Calculated properties

formula & case & functional & remark & result \\
\hline
bare Si(100), with buckled dimers (p(2×2)) & N atom (in C2H6N; bonded to 2 C, and to Si of the surface) of reacted Ta(NMe2)5 (split into C6H18N3Ta (on Si) and 2 × C2H6N (on Si)), coverage 0.85 per nm² & r2SCAN on r2SCAN+rVV10 geometries & other products may be lower & Bader effective charge of nitrogen in the ground state -1.55 e; N Bader charge (core-hole state, incl. hole charge) -1.35 e; number of electrons gained by the adsorbate on core-hole formation from Bader analysis, which overestimates the charge transfer 0.17 \\
a-Si$_{3}$N$_{4}$ with 4.3 NH$_{2}$/nm² and 4.3 NH/nm² & surface N atom (bonded to H and Si, and to O of the adsorbate; 0.6 Å below the adsorbate-free surface's top heavy atom) beside adsorbed atomic O, θ = 0.86 nm⁻² & r2SCAN on r2SCAN+rVV10 geometries & one small patch, and a learned potential made the glass; the surface is metastable, as it has a lower form; a bond of the surface opens & Bader effective charge of nitrogen in the ground state -0.99 e \\